Simulation summary

zinc-blende GaAs, defect pair of a tellurium substitutional on arsenic and a gallium-site vacancy, charge -2, atom: Te with 3 Ga at 2.63 Å, part of the defect
functional: HSE06 ΔSCF on r2SCAN geometries
remark: such values missed their lab check, which had only other elements; one k-point can split like atoms by about 0.3 eV
Te 3d core-level shift with respect to Te_As in the +1 charge state: -1.18 eV